## monoclinic TlNb2VO8 [No. 15]
PBE+U results
mean atomic volume: 12.3 Å³ per atom